| formula | space group | case | theory | remark | result |
|---|---|---|---|---|---|
| Ti8Mo4NiRh3 | Pm-3m | - | PET-OMat-S (machine-learned potential) | - | formation energy -0.4 eV per atom |
| RhPoBr | - | neutral polonium vacancy defect (Vac_Po) in a sheet, cell size N_atoms = 36 | LAK | doubtful | ionization energy 4.9 eV |
| Nb3VTe8 | R-3m | - | rVV10 | not the ground state | elastic constant C13 14.66 GPa; elastic constant C33 47.89 GPa; elastic constant C44 9.28 GPa; largest spin moment on one atom 1.693 μB; Poisson's ratio (Hill average) 0.265 |
| CdGa2SnO6 | C2/c | antimony incorporated on the tin sublattice (Sb_Sn), on 1 of 4 sublattice sites | r2SCAN | - | lattice constant a 10.79 Å; lattice constant b 9.248 Å; lattice constant c 6.006 Å; mean distance from the doped site to its 6 nearest neighbours 2.047 Å; change in volume per atom 0.771 % |